Calculated properties

PBE run on Hf2Ag [#139], (100)-oriented surface, t_film = 6.4 Å finished: calculated bandgap energy = 0.0 eV
PW91 run on 1T-FeCl2, 2D sheet, 1L finished: calculated bandgap energy = 0.0 eV